MgCu₂SiS₂TeSe [#1] by optB88-vdW => enthalpy of mixing ΔH_mix from the C2 end members MgCu₂SiS₂Se₂ and MgCu₂SiS₂Te₂ 5.778 meV/atom